Calculations on NiAg (space group R-3m) (under uniaxial strain of +0.5% in the [0001] direction) with WC (remark: doubtful) yield an electronic density of states near the Fermi level (within about 0.2 eV) of 1.023 states/eV per atom. With GGA-PBE, we obtain for WTiO4 (space group Cmmm) (under uniaxial strain of +2.4% in the [001] direction) an electronic density of states near the Fermi level (within about 0.2 eV) of 0.683 states/eV per atom, an E_strain of 5.234 meV/atom and a uniaxial normal stress (compression negative) of 6.208 GPa.